First-principles data

With r²SCAN, we obtain for Ni3Co3S8 (space group R-3m, rhombohedral) a volume of 14 Å^3/atom.